1. initially clean SrO-terminated tetragonal SrTiO3(001) slab with 5.0 HBr per square nanometre adsorbed, surface unit cell of 1.21 nm²: r2SCAN+rVV10 (remark: a rebuilt layer, which a real surface needn't reach) mean Bader charge (added Br bonded to 3 Sr) -0.80 e, mean Br-Sr bond length (added Br bonded to 3 Sr) 3.050 Å
2. bare ZrN(100) following fluorine adsorption, 2.4 × 10¹⁴ cm⁻² F added, surface unit cell of 0.84 nm²: r2SCAN+rVV10 mean Bader charge (added F bonded to 1 Zr) -0.74 e, mean F-Zr bond length (added F bonded to 1 Zr) 1.944 Å
3. Si(111)(2×2) + 11.7 Br/nm², adsorbed on the bare adatom–rest-atom surface, surface unit cell of 1.53 nm²: r2SCAN+rVV10 (remark: a rebuilt layer, which a real surface needn't reach; this coverage is unstable against its neighbours, or a lower structure was missed) mean Bader charge (added Br bonded to 1 Si) -0.67 e, mean Br-Si bond length (added Br bonded to 1 Si) 2.228 Å
4. (1-102)-oriented α-phase Al2O3 (initially adsorbate-free) with 2 F substituted per O removed, at 8.2 O removed per nm², surface unit cell of 1.22 nm²: r2SCAN+rVV10 (remark: a rebuilt layer, which a real surface needn't reach) mean Bader charge (added F bonded to 2 Al) -0.89 e, mean F-Al bond length (added F bonded to 2 Al) 1.823 Å
5. hexagonal La2O3(0001), initially bare, with 7.5 O per nm² each replaced by 2 Cl, surface unit cell of 1.20 nm²: r2SCAN+rVV10 (remark: a rebuilt layer, which a real surface needn't reach) mean Bader charge (added Cl bonded to 4 La, with at least one of those over 0.6 Å above it) -0.77 e, mean Cl-La bond length (added Cl bonded to 4 La, with at least one of those over 0.6 Å above it) 3.091 Å
6. bare InP(110) following bromine adsorption, 4.1 × 10¹⁴ cm⁻² Br added, surface unit cell of 1.47 nm²: r2SCAN+rVV10 (remark: a rebuilt layer, which a real surface needn't reach) mean Bader charge (added Br bonded to 1 In) -0.55 e, mean Br-In bond length (added Br bonded to 1 In) 2.555 Å
7. AlN(0001), with three F for every four top Al atoms, after adsorbing 6.0 HF per nm², 1.00 nm² cell: r2SCAN+rVV10 (remark: a rebuilt layer, which a real surface needn't reach; the polar slab has an unscreened field) mean Bader charge (added F bonded to 2 Al, with at least one of those over 0.6 Å above it) -0.91 e, mean F-Al bond length (added F bonded to 2 Al, with at least one of those over 0.6 Å above it) 1.871 Å
8. β-Si3N4(10-10) with 4.5 NH2 and 4.5 NH per nm², after adsorbing 6.0 HCl per nm², 1.32 nm² cell: r2SCAN+rVV10 mean Bader charge (added H bonded to 1 N) 0.47 e, mean H-N bond length (added H bonded to 1 N) 1.032 Å
9. initially adsorbate-free monoclinic WO3(001) after uptake of 2.8 HCl per nm², surface unit cell of 1.08 nm²: r2SCAN+rVV10 mean Bader charge (added Cl bonded to 1 W) -0.54 e, mean Cl-W bond length (added Cl bonded to 1 W) 2.390 Å
10. F adsorbed on clean Au(111), coverage 6.9 nm⁻², surface unit cell of 0.87 nm²: r2SCAN+rVV10 (remark: a rebuilt layer, which a real surface needn't reach) mean Bader charge (added F bonded to 2 Au) -0.60 e, mean F-Au bond length (added F bonded to 2 Au) 2.184 Å
11. initially bare Ag(111), after adsorbing 1.2 S per nm², 0.86 nm² cell: r2SCAN+rVV10 mean Bader charge (added S bonded to 3 Ag, in an fcc hollow) -0.61 e, mean S-Ag bond length (added S bonded to 3 Ag, in an fcc hollow) 2.440 Å
12. Br adsorbed on clean Ru(10-10), coverage 2.2 nm⁻², surface unit cell of 0.92 nm²: r2SCAN+rVV10 (remark: its electronic state is in doubt; r2SCAN+rVV10's magnetism here may be an artefact) mean Bader charge (added Br bonded to 2 Ru) -0.38 e, mean Br-Ru bond length (added Br bonded to 2 Ru) 2.522 Å
13. bare ZrO2(001) (monoclinic, rearranged, 0.9 HF adsorbed per nm²), surface unit cell of 1.07 nm²: r2SCAN+rVV10 mean Bader charge (added F bonded to 2 Zr) -0.81 e, mean F-Zr bond length (added F bonded to 2 Zr) 2.271 Å
14. TiO2 (anatase) (001) surface, clean before treatment, with O loss of 3.1 atoms/nm² compensated by 2 Cl per lost O, surface unit cell of 1.28 nm²: r2SCAN+rVV10 (remark: a rebuilt layer, which a real surface needn't reach; the starting surface has a lower form) mean Bader charge (added Cl bonded to 1 Ti) -0.55 e, mean Cl-Ti bond length (added Cl bonded to 1 Ti) 2.236 Å
15. pristine rutile GeO2(110) after adsorption of 8.4 HBr/nm², surface unit cell of 1.07 nm²: r2SCAN+rVV10 (remark: a rebuilt layer, which a real surface needn't reach; sensitive to the slab's thickness) mean Bader charge (added H bonded to 1 O) 0.63 e, mean H-O bond length (added H bonded to 1 O) 0.980 Å
16. O adsorbed on clean Rh(111), coverage 4.0 nm⁻², surface unit cell of 0.75 nm²: r2SCAN+rVV10 (remark: r2SCAN+rVV10's magnetism here may be an artefact) mean Bader charge (added O bonded to 3 Rh, in an fcc hollow) -0.79 e, mean O-Rh bond length (added O bonded to 3 Rh, in an fcc hollow) 1.980 Å